Simulation summary

Ti6CoS2 (P-62m, hexagonal) was studied in rMS-RPBEl (remark: doubtful: it includes the strain energy of another functional's geometry), where its heat of formation equals -0.8 eV per atom.